Formula  Space group  System  Theory  Remark  Result
aqueous Ge-O scission with H2O2 as the etching species (no O-O cleavage, GeF3-OGe(OH)3 cluster for GeO2)  -  3 extra explicit H2O, [etchant] = 1 M, associative pathway  PBE0-D3(BJ)/SMD//B3LYP-D4  this method missed its lab check; in ωB97M-V/SMD it lies below a neighboring minimum, so is no barrier from that side  Gibbs energy of the second transition state relative to the separated reactants (H transfer, 25 °C) -9.9 kJ/mol; Gibbs energy of the fourth transition state relative to the separated reactants (H transfer, 25 °C) -10.5 kJ/mol; Gibbs energy of the fifth transition state relative to the separated reactants (H transfer, 25 °C) -12.3 kJ/mol
Σ3 (112)[1-10] symmetric tilt grain boundary in fcc Rh  -  -  r2SCAN + Landauer transport  this method missed its lab check  specific resistance 0.368 fΩ m²; mean electron reflection probability 46.0 %; Landauer conductance per area 1.250 ×10¹⁵ S/m²
AlH2Cl* → AlH2* + Cl* on Al/Sc-terminated Al3Sc(111)  -  -  rev-vdW-DF2  this method missed its lab check; the saddle has no imaginary mode on a rigid slab  activation barrier from the adsorbed reactant 0.04 eV; energy of the transition state relative to the gas-phase reactant -1.67 eV
gaseous AsCl(NEtMe)  -  name: chloro(ethylmethylamido)arsenic  ωB97M-V//ωB97X-D3(BJ)  not checked against measurements  adiabatic electron affinity 1.45 eV
parallel-plate capacitor of wurtzite-type GaN(0001) with both Au(111) plates grounded  -  thickness = 8 cation planes, misfit strain applied to the fcc Au electrodes, abrupt interfaces and a single domain assumed  LDA on r2SCAN+rVV10 geometries  not checked against measurements  out-of-plane electric field in the film (negative if it opposes the polarization) -4.0 MV/cm
V_O+NH near the interface of amorphous Al2O3 on amorphous InGa3Zn2O8  -  0.7 Å deep in a-Al2O3, measured from interface 1  HISS  one site in one model; shallow levels aren't counted; includes a wider rearrangement of the stack  stable charge with the Fermi level at the VBM of amorphous InGa3Zn2O8 2 e; stable charge with the Fermi level at the CBM of amorphous InGa3Zn2O8 0.00 e
organosilicate glass (SiCOH) with CH3/Si = 1/3 (Si30C10O55H30 model)  -  reaction Si-CH3 + HF → Si-F + CH4 of one molecule with one Si-CH3 bond, mean value for 3 representative bonds  r2SCAN+rVV10  barely checked against measurements; the glass is a bond-switching model; probably about 0.2 eV too low, to judge by coupled cluster on molecules  transition-state energy (relative to the free gas and the empty glass) 1.38 eV; activation barrier (from the molecule's lowest state beside the bond) 1.86 eV
bare Cu2O(111)  -  ligand transfer O* + SF4 → O-SF3* + F*, which hands F to a top Cu atom (originally bonded to 1 O), 1.24 nm² cell  RPBE//r2SCAN+rVV10  not checked against measurements; its electronic state is in doubt; other bonds change too  reaction energy (from the separated reactants to the product) -1.39 eV
Si2N2O  Cmc21  vacancy of O next to a vacancy of O, charge +2, atom: Si with 3 N at 1.75 to 1.77 Å, 1.4 Å from the defect  r2SCAN ΔSCF  such values missed their lab check; the frozen core may make Si's shifts 10 to 20% too large  core-level Si 2p binding-energy shift (relative to the perfect crystal) 0.52 eV; initial-state part of the Si 2p shift (relative to the perfect crystal) 1.08 eV; final-state (screening) part of the Si 2p shift (relative to the perfect crystal) -0.56 eV
a-In–Ga–Zn–O with cation ratio In:Ga:Zn = 3:1:2  -  O atom (bonded to 2 Ga and 1 Zn; 3.15 Å from the defect) at an O vacancy (charge +2; the missing O was bonded to 2 In and 2 Zn; nearest metals Zn at 2.1 Å, In at 2.4 Å, In at 2.5 Å, Zn at 2.5 Å and In at 3.2 Å)  HSE06 on r2SCAN geometries  such values missed their lab check; a learned potential made the glass  quadrupole coupling C_Q of ¹⁷O 4.37 MHz
gaseous MoCpI(CO)2  -  -  ωB97M-V//ωB97X-D3(BJ)  -  energy of the triplet relative to the singlet 4.1 kJ/mol
amorphous InGaZnO4 generated with a cooling rate of 3 K/ps  -  O atom (neighbours Ga at 1.94 Å (which has 5 O), Zn at 2.01 Å (4 O), In at 2.06 Å (4 O); 2.79 Å from the defect) at an O vacancy (charge 0; the missing O was bonded to 1 Ga and 2 Zn; nearest metals Ga at 1.4 Å, Zn at 1.8 Å, Zn at 1.9 Å, Ga at 2.9 Å and Ga at 3.0 Å), broadened by 1 eV, energy scale aligned to the experimental peak of ZnO  r2SCAN with a full core hole  such values missed their lab check; a learned potential made the glass  onset of the O K-edge absorption (where the cross-section reaches 0.25 Mb) 531.11 eV; centroid of the O K-edge absorption (over 528 to 548 eV) 538.63 eV; peak energy of the O K-edge absorption (1st of 3 peaks) 534.6 eV; peak energy of the O K-edge absorption (2nd of 3 peaks) 539.1 eV; peak energy of the O K-edge absorption (3rd of 3 peaks) 547.4 eV